DFT results

According to harmonic transition-state theory on RPBE//rev-vdW-DF2, the elementary step HCOOH* ⟶ CHOH* + O* on a Ru(0001) surface precovered with hexafluoroacetylacetonate at 1.3 nm⁻² (1.59 nm² cell, hfac: hexafluoroacetylacetonate) (remark: any barrier to entering the layer is left out) has a log10 of the reaction probability per collision from the gas (300 °C, if the layer doesn't block it) of -12.0.